Within DFT-LDA, monoclinic (P21/c) HfO2 with Al on 3.12% of the cation sites and Nb on 3.12% of the cation sites (stress-free, one quasi-random Hf30AlNbO64 cell) (remark: not checked against measurements) is found to have an energy relative to the polar Pca21 phase of -53.1 meV per formula unit.
Within DFT-LDA, antipolar orthorhombic (Pbca) HfO2 with Al on 6.25% of the cation sites and compensating vacancies on 1.56% of the O sites, with the dopants filling adjacent cation planes in turn, normal to the polar phase's c axis (Hf30Al2O63 cell at its equilibrium lattice parameters) (remark: not checked against measurements) is found to have an energy relative to the polar Pca21 phase of -8.3 meV per formula unit.